Simulation summary

| Compound | Space group | System | Method | Remark | Result |
|---|---|---|---|---|---|
| amorphous InGaO_x (In/Ga = 1/1) | - | O atom (of those within 4 Å) whose 1s level changes most at an O vacancy holding one H (charge -1; with two electrons trapped on metals) | LAK ΔSCF on r2SCAN geometries | not checked against measurements; a learned potential made the glass; without the cell's charged background, about 0.2 eV higher per unit of positive charge; some sites may ionize in a larger cell; most sites are probably less stable than at charge +1 | O 1s core-level shift (CLS) averaged over 10 sites and referenced to the mean O binding energy in the defect-free film -0.52 eV; O 1s core-level binding energy shift relative to the O average in the defect-free film (minimum over 10 sites) -0.97 eV; Eb(O 1s, highest of 10 sites) − Eb(O 1s, defect-free film mean) 0.01 eV |
| TiN(001)/a-HfO₂/TiN(001) stack | - | O atom (bonded to 1 Ti at 2.23 Å and 4 Hf at 2.27 to 2.52 Å; 2.2 Å into the amorphous HfO2 from the electrode's outer plane) in a stack | PBEsol ΔSCF on r2SCAN geometries | atoms' shifts narrowly missed their lab check; one small model of the interface; the stack has a lower, rebuilt form; the shift's zero is unsure by a few tenths of an eV | EB − ⟨EB⟩ for O 1s (average taken in amorphous HfO₂, 3–5.5 Å from the metal) -0.06 eV; initial-state contribution to the O 1s core-level shift relative to the mean line in the amorphous HfO₂ at 3 to 5.5 Å from the metal 0.25 eV; final-state part of the O 1s CLS (vs. a-HfO₂ mean, 3–5.5 Å from the metal) -0.31 eV |
| amorphous In-Zn oxide (In:Zn = 5:1) | - | O atom (neighbours In at 2.15 Å (which has 5 O), In at 2.19 Å (5 O), In at 2.23 Å (5 O), In at 2.62 Å (5 O); 1.94 Å from the defect) at an O vacancy (charge 0; the missing O was bonded to 4 In; nearest metals In at 2.0 Å, In at 2.1 Å, In at 2.3 Å, In at 2.4 Å and In at 3.5 Å) | HSE06 ΔSCF on r2SCAN geometries | not checked against measurements; a learned potential made the glass; it may ionize in a larger cell | ΔBE(O 1s) relative to the O mean in the defect-free film 0.15 eV |
| amorphous Al₂O₃ film on a monolayer of MoS₂ | - | O atom (bonded to 2 Al at 1.70 to 1.73 Å with an angle of 130°; 1.9 Å into the amorphous Al2O3 from the interface) in a stack | r2SCAN ΔSCF on HSE06+D3(BJ) geometries | atoms' shifts narrowly missed their lab check; one small model of the interface | O 1s BE shift (reference: mean peak position inside the amorphous Al₂O₃ film) -1.17 eV |
| amorphous indium gallium zinc oxide with an atomic ratio of In:Ga:Zn = 1:1:2 | - | O atom (neighbours Ga at 1.88 Å (which has 4 O), Zn at 1.99 Å (5 O), Zn at 2.18 Å (4 O), In at 2.23 Å (6 O); 2.59 Å from the defect) at interstitial H (charge -1; as H on metal; nearest metals Zn at 1.7 Å, In at 2.1 Å, Zn at 2.3 Å, Ga at 2.6 Å and In at 3.2 Å) | HSE06 ΔSCF on r2SCAN geometries | not checked against measurements; a learned potential made the glass; usually not the lowest form at this charge; without the cell's charged background, about 0.2 eV higher per unit of positive charge | ΔBE(O 1s) relative to the O mean in the defect-free film 0.02 eV |
| amorphous In-Ga-Zn oxide (In:Ga:Zn = 10:1:1) | - | O atom (neighbours In at 2.04 Å (which has 4 O), In at 2.07 Å (5 O), In at 2.15 Å (5 O); 2.58 Å from the defect) at an O vacancy holding one H (charge +1; as H on metal; the missing O was bonded to 3 In; nearest metals In at 2.0 Å, In at 2.3 Å, In at 2.4 Å, In at 3.1 Å and In at 3.6 Å) | HSE06 ΔSCF on r2SCAN geometries | not checked against measurements; a learned potential made the glass; without the cell's charged background, about 0.2 eV higher per unit of positive charge | ΔBE(O 1s) relative to the O mean in the defect-free film 0.51 eV |
| amorphous In-Ga-Zn oxide (In:Ga:Zn = 4:1:1) | - | O atom (neighbours In at 2.09 Å (which has 4 O), Zn at 2.22 Å (5 O), In at 2.22 Å (5 O), In at 2.28 Å (6 O)), defect-free, quenched sample 4 | LAK ΔSCF on r2SCAN geometries | not checked against measurements; a learned potential made the glass | ΔBE(O 1s) relative to the O mean in the defect-free film 0.42 eV |
| amorphous In-Ga oxide (In:Ga = 3:1) | - | O atom (of a hydroxyl; neighbours In at 2.19 Å (which has 6 O), In at 2.29 Å (6 O), In at 2.33 Å (6 O); H at 0.992 Å; 0.99 Å from the defect) at interstitial H (charge +1; as a hydroxyl; nearest metals In at 2.7 Å, In at 2.8 Å, In at 2.8 Å, In at 3.0 Å and In at 3.0 Å) | HSE06 ΔSCF on r2SCAN geometries | a learned potential made the glass; includes a lasting rearrangement of the glass; without the cell's charged background, about 0.2 eV higher per unit of positive charge | ΔBE(O 1s) relative to the O mean in the defect-free film 1.03 eV |
| monoclinic ZrO2 | P21/c | Bi on Zr's site, charge -1, atom: O with 3 Zr at 2.13 to 2.22 Å and 1 Bi at 2.42 Å, 2.4 Å from the defect | HSE06 ΔSCF on r2SCAN geometries | such values missed their lab check | O 1s XPS chemical shift vs. the equivalent site in the defect-free crystal -0.57 eV; ΔEB(O 1s) relative to the perfect-crystal O site average -0.32 eV |
| alpha-Al2O3 | R-3c | Hf on Al's site next to interstitial H, charge 0, atom: O with 3 Al at 1.85 to 1.94 Å and 1 Hf at 2.01 Å, 2.0 Å from the defect | r2SCAN ΔSCF | such values missed their lab check | O 1s core-level binding energy shift from the defect-free crystal 0.02 eV; initial-state O 1s binding-energy shift with respect to the pristine crystal 0.22 eV; final-state relaxation contribution to the O 1s BE shift from the perfect-lattice value -0.20 eV |
| amorphous indium gallium zinc oxide with an atomic ratio of In:Ga:Zn = 2:2:1 | - | O atom (neighbours In at 2.09 Å (which has 6 O), In at 2.14 Å (6 O), In at 2.15 Å (5 O), Zn at 2.15 Å (5 O)), defect-free, melt-quenched sample 2 | LAK ΔSCF on r2SCAN geometries | not checked against measurements; a learned potential made the glass | ΔBE(O 1s) relative to the O mean in the defect-free film -0.05 eV |
| amorphous In-Zn oxide (In:Zn = 1:1) | - | hydroxyl's O at interstitial H (charge +1) | r2SCAN ΔSCF | a learned potential made the glass; without the cell's charged background, about 0.2 eV higher per unit of positive charge; some sites aren't minima in HSE06; most sites include a lasting rearrangement of the glass | O 1s core-level shift (CLS) averaged over 15 sites and referenced to the mean O binding energy in the defect-free film 1.50 eV; O 1s core-level binding energy shift relative to the O average in the defect-free film (minimum over 15 sites) 0.65 eV; Eb(O 1s, highest of 15 sites) − Eb(O 1s, defect-free film mean) 2.15 eV; O 1s XPS binding energy shift from the oxygen average of the defect-free film, mean of the 5 sites coordinated to 2 In and 1 Zn 1.37 eV; O 1s BE shift vs. the defect-free film's O mean (average of the 4 sites with 3 In as bonded neighbors) 1.58 eV; O 1s XPS binding energy shift from the oxygen average of the defect-free film, mean of the 3 sites coordinated to 1 In and 2 Zn 1.79 eV |
| monoclinic gallium oxide | - | N-C pair (N_{O}–C_{O}), charge +3, on the O site with 3 Ga at 1.84 to 1.94 Å, atom: O with 1 C at 1.38 Å and 2 Ga at 2.05 Å, 1.4 Å from the defect | r2SCAN ΔSCF | such values missed their lab check | O 1s XPS chemical shift vs. the equivalent site in the defect-free crystal 2.88 eV; ΔEB(O 1s) relative to the perfect-crystal O site average 2.65 eV; initial-state term of ΔEB(O 1s) (defective minus perfect crystal, same site) 2.93 eV; final-state relaxation contribution to the O 1s BE shift from the perfect-lattice value at the same site -0.05 eV |
| amorphous indium gallium zinc oxide with an atomic ratio of In:Ga:Zn = 1:2:1 | - | O atom (neighbours Ga at 1.82 Å (which has 4 O), Zn at 1.97 Å (4 O), In at 2.15 Å (6 O); 2.62 Å from the defect) at an O vacancy holding one H (charge -1; as H on metal; the missing O was bonded to 1 In, 1 Ga and 1 Zn; nearest metals In at 2.0 Å, Zn at 2.1 Å, Ga at 2.6 Å, Ga at 3.2 Å and Zn at 3.5 Å) | r2SCAN ΔSCF | not checked against measurements; a learned potential made the glass; metals trap two of the electrons, and in HSE06 such forms are almost never as stable as charge +1; includes a lasting rearrangement of the glass; without the cell's charged background, about 0.2 eV higher per unit of positive charge | ΔBE(O 1s) relative to the O mean in the defect-free film -0.09 eV |
| HfO₂/Si(001) stack | - | O atom (bonded to 2 Si at 1.64 Å with an angle of 157°; 1.6 Å from the defect's centre; 0.2 Å into the Si from the interface) at a Si dangling bond (backed by two Si and one O) (charge 0; spin moment 1 μB; 0.6 Å into the Si from the interface) in a stack | HSE06 ΔSCF | atoms' shifts narrowly missed their lab check; one small model of the interface; the mean of any spin-split line | O 1s core-level shift relative to the same atom in the defect-free structure -0.10 eV |
| o-Hf₀.₅Zr₀.₅O₂(100)/a-SiO₂ heterostructure | - | O atom (bonded to 2 Zr at 2.04 to 2.25 Å and 2 Hf at 2.24 to 2.28 Å; 2.3 Å from the defect's centre; 2.4 Å into the orthorhombic Hf0.5Zr0.5O2 from the interface) at an O vacancy (charge 0; 3.0 Å into the orthorhombic Hf0.5Zr0.5O2 from the interface) in a stack | PBEsol ΔSCF on HSE06 geometries | atoms' shifts narrowly missed their lab check; one small model of the interface; the alloy is an ordered stand-in | O 1s core-level shift relative to the same atom in the defect-free structure 0.00 eV; initial-state contribution to the O 1s core-level shift relative to the same atom without the defect 0.12 eV; screening part of the defect-induced O 1s core-level shift (same atom, with vs. without the defect) -0.12 eV |
| amorphous In-Ga-Zn oxide (In:Ga:Zn = 3:1:1) | - | O atom (neighbours Ga at 1.82 Å (which has 4 O), Zn at 1.94 Å (4 O), In at 2.13 Å (5 O); 2.5 Å from the defect) at interstitial H (charge -1; as H on metal; nearest metals Zn at 1.7 Å, In at 1.9 Å, Zn at 2.5 Å, Ga at 3.0 Å and In at 3.1 Å) | HSE06 ΔSCF on r2SCAN geometries | not checked against measurements; a learned potential made the glass; usually not the lowest form at this charge; without the cell's charged background, about 0.2 eV higher per unit of positive charge | ΔBE(O 1s) relative to the O mean in the defect-free film -0.23 eV |
| Al₂O₃/SiO₂ gate stack on Si(001) | - | mean line of the regular O atoms inside the amorphous SiO2 on the channel's lower face in a stack | HSE06 ΔSCF | one small model of the interface; includes this model's interface dipole | O 1s core-level shift relative to the mean binding energy inside the amorphous SiO₂ on the channel's top face -0.24 eV |
| hydroxylated wurtzite ZnO(0001) surface with 5.6 OH per nm² in bridge sites | - | O atom (in C2H5O3Zn; bonded to O and Zn) of the adsorbed product of the step O-ZnEt* + O3 → O-Zn(OOOEt)* (earlier: ZnEt2 binds at O-H and loses Et as C2H6), coverage = 0.92/nm2 | r2SCAN ΔSCF on r2SCAN+rVV10 geometries | not checked against measurements; the slab has an unscreened polarization field; the product may have lower forms | O 1s binding energy shift relative to O bonded to O in gas-phase O₃ -6.70 eV; initial-state O 1s CLS vs O bonded to O in O₃(g) -4.39 eV; core-hole relaxation part of ΔEB(O 1s) w.r.t. O bound to a neighbouring O in gas-phase O₃ -2.31 eV |
| bixbyite indium oxide | - | vacancy-Sn pair (V_{In}–Sn_{In}), charge -2, on the In site with 6 O at 2.18 Å and the In site with 6 O at 2.13 to 2.23 Å, atom: O with 1 Sn at 2.01 Å and 2 In at 2.08 to 2.19 Å, 2.0 Å from the defect | PBEsol ΔSCF on r2SCAN geometries | such values missed their lab check | O 1s core-level binding energy shift from the defect-free crystal -0.94 eV |
| hydroxylated monoclinic HfO2(-111), with 2.3 terminal OH, 2.3 bridging OH and 2.3 H2O per nm² | - | O atom (in CHO2; bonded to C; accepting 3 H bonds from O) of reacted HCOOH (split into CHO2 (on Hf) and H (on O)), coverage 0.76 per nm² | HSE06 ΔSCF on r2SCAN+rVV10 geometries | not checked against measurements; other products may be lower | ΔBE(O 1s) vs. O bonded to C in HCOOH(g) -2.02 eV |
| clean Ru(0001) | - | O atom (in C4CrO4; bonded to C; one of 2 alike) of reacted Cr(CO)6 (split into C4CrO4 (on Ru) and 2 × CO (on Ru)), coverage = 0.99/nm2 | r2SCAN ΔSCF on r2SCAN+rVV10 geometries | not checked against measurements; other products may be lower; a charge-transfer final state, so the main line may lie higher | ΔBE(O 1s) vs. O bonded to C in Cr(CO)₆(g) (adsorbate-free surface work function Φ added) -3.08 eV; electronic relaxation part of the work-function-corrected oxygen 1s XPS shift vs. O attached to C in Cr(CO)₆ vapour (Φ of the adsorbate-free surface added) -2.30 eV |
| amorphous InZnO_x (In/Zn = 1/2) | - | O atom (neighbours Zn at 1.92 Å (which has 3 O), Zn at 1.96 Å (4 O), Zn at 2.03 Å (4 O), Zn at 2.06 Å (5 O); 2.75 Å from the defect) at an O vacancy (charge +2; the missing O was bonded to 1 In and 3 Zn; nearest metals In at 2.3 Å, Zn at 2.4 Å, Zn at 2.5 Å, Zn at 2.7 Å and Zn at 3.3 Å) | r2SCAN ΔSCF | not checked against measurements; a learned potential made the glass; without the cell's charged background, about 0.2 eV higher per unit of positive charge | ΔBE(O 1s) relative to the O mean in the defect-free film 0.52 eV |
| IGZO | P2/m | Hf-Hf pair (Hf_{In}–Hf_{In}), Ga and Zn ordered in rows, charge +2, on the In site with 6 O at 2.17 to 2.23 Å, atom: O with 2 Ga at 1.86 to 2.05 Å and 2 Zn at 2.04 Å, 5.0 Å from the defect | HSE06 ΔSCF on r2SCAN geometries | such values missed their lab check | O 1s XPS chemical shift vs. the equivalent site in the defect-free crystal 0.95 eV; ΔEB(O 1s) relative to the perfect-crystal O site average 1.01 eV |